1. LaYPt2 (Amm2), under biaxial strain of +1.6% in the (001) plane: r²SCAN longest Y–neighbour distance in the first coordination sphere 3.068 Å, lattice strain perpendicular to the (001) planes -1.657 %
2. YScO4 (Cm), under biaxial strain of +2% in the (010) plane: r²SCAN longest Y–neighbour distance in the first coordination sphere 2.392 Å, lattice strain perpendicular to the (010) planes -2.116 %
3. Na2AcYS4 (P2/m), at 4.5 GPa: HSE longest Y–neighbour distance in the first coordination sphere 2.760 Å, ΔV/V -8.761 %
4. YP5 (P21/m), +1.6% strain applied along the [010] axis: HSE longest Y–neighbour distance in the first coordination sphere 3.030 Å, average lateral strain -0.375 %